[DFT (r2SCAN)] Al₂GaIn₅N₂P₆ (Cm): energy of mixing from Ga3AlNP3 and In3AlNP3 in the R3m structure = -24.22 meV/atom